[RPBE on r²SCAN geometries] initially bare Si(100), with buckled dimers (p(2×2)), then modified (added F: 10.2 per nm²), recoil ejection of F from the surface, kick along the outward normal to the F atom, which has 1 F-Si bond to the surface and is outermost, 1.18 nm² cell at 0 K (remark: the same calculation in r2SCAN missed its lab check on differences between elements' cohesive energies): unrelaxed removal energy of neutral F (all atoms fixed) = 5.46 eV